DFT results

Within rev-vdW-DF2, the reaction Mo(NH2)(PF3)3* → Mo(NH2)(PF3)2* + PF3* on Mo/N-terminated β-Mo2N(001) (remark: further bonds break past the saddle) is found to have a d(Mo–P) at the transition state for the bond being cleaved of 2.62 Å, an imaginary frequency of the transition state (magnitude, rigid slab) of 49 cm^-1, a Bader charge on the adsorbate in the transition state (net) of -1.33 e and a change in forward activation energy on including zero-point energy of -0.04 eV.